Computed values

r²SCAN+rVV10 run on single copper adatom on W(110) whose surface layer is a quarter Ag (remark: the added element's arrangement is assumed) finished: d_min(adatom–W) at the saddle point of the lowest-energy hopping path = 2.40 Å, adatom height at the transition state of the easiest hop, relative to the clean surface's outermost atom = 1.66 Å, QTAIM (Bader) charge at the saddle point of the lowest-barrier hop = -0.06 e, magnitude of the Hirshfeld atomic spin population N↑ − N↓ of the adatom at the easiest hop's saddle point = 0.00 μ_B